formula  symmetry  case  functional  result
BaTb2O4  No. 62  absolute temperature 300 K  r²SCAN  frequency at 50% cumulative lattice thermal conductivity for 100 nm grains 76 cm^-1; frequency at 90% cumulative lattice thermal conductivity for 100 nm grains 146 cm^-1
HgMoO4 (mercury(II) molybdate)  No. 15  conduction electrons  r2SCAN + spin-orbit coupling  largest ratio of power factor to scattering time at 300 K 27 ×10¹⁰ W/(m K² s); largest ratio of power factor to scattering time at 600 K 60 ×10¹⁰ W/(m K² s); largest ratio of power factor to scattering time at 900 K 80 ×10¹⁰ W/(m K² s)
SrPt4Ge12  Im-3  -  PBEsol + spin-orbit coupling  room-temperature resistivity 92 micro-ohm cm
Al2Se2S  No. 12  absolute temperature 300 K  r2SCAN+rVV10  frequency at 50% cumulative lattice thermal conductivity 43 cm^-1; frequency at 90% cumulative lattice thermal conductivity 115 cm^-1
Ag2ZnF8  No. 14  -  r²SCAN  static dielectric constant κ 6
Co2Ge (dicobalt germanide)  No. 62  -  r²SCAN  pressure coefficient of the highest-frequency mode 2.9 cm-1/GPa; −d ln ω_max/d ln V 1.83; minimum of −∂ln ω_i/∂ln V over modes with ω_i ≥ 50 cm-1 1.4; elastic bulk modulus 197 GPa
BaS2  Immm  -  r2SCAN+rVV10 and r2SCAN  mean polar LO phonon energy 24 meV
BaHgS2  No. 26  -  r2SCAN+rVV10 and r2SCAN  square of the largest thickness-shear coupling factor k 7.1 %; maximum effective transverse piezoelectric stress constant of a clamped thin film 0.46 C/m²; energy-harvesting figure of merit FOM_max 1.4 GPa